First-principles data

In2PbSrGe8N14 [P3] by DD-RSH-CAM with spin-orbit coupling => calculated electronic band gap 3.3 eV
ThSr4B10C10 [P4/m] by PBEsol => heat of formation -0.3 eV/atom
C3H10PO3N [P21] by r²SCAN+rVV10 => magnetization M 0.0 μB per atom
Sc6Ta2C7 [P4332] by r2SCAN => bulk modulus K 153 GPa
Mo2Se3S4 [C2] by r²SCAN+rVV10 => density ρ 4.43 g/cc, energy relative to competing phases 38 meV/atom, cohesive energy per atom 4.21 eV/atom
Rb3SbTe3 [P213] by r²SCAN+rVV10 => heat of formation -0.9 eV/atom
GaSbO3 [Pnma], Sn_Ga by the study of a defect in HSE06 (with r²SCAN's lattice and size correction) => tin donor binding energy below the conduction band edge with the HSE06 hybrid functional 1.16 eV, defect acceptor ionization energy EA − EV calculated with HSE06 2.28 eV, distance of the deepest charge transition level from the closer band edge, calculated with HSE06 1.16 eV
TlCu6Ni30Ta6Te6 [Cmmm] by r²SCAN+rVV10 => density ρ 9.58 g/cc, cohesive energy per atom 5.10 eV/atom, DOS at the Fermi level 0.273 per eV per atom
Ti3Si2 [P4/mbm] by r2SCAN => heat of formation -0.8 eV/atom
GaAsO4 [P2/c] by r²SCAN+rVV10 => density ρ 4.45 g/cc, energy relative to competing phases 22 meV/atom, cohesive energy per atom 4.60 eV/atom; vs experiment: GaAsO4 (hexagonal, P3121): density 4.2 g/cm³
InPd [P6/mmm], H_i by r2SCAN => E_bind (single H interstitial) -0.60 eV, change in cell volume induced by one extra hydrogen atom 3.9 Å³, Δμ_tot of the cell upon incorporation of a single H atom 0.00 μB
lithium niobate-type zinc metagermanate by r2SCAN => density ρ 6.52 g/cc, energy relative to competing phases 81 meV/atom, cohesive energy per atom 4.47 eV/atom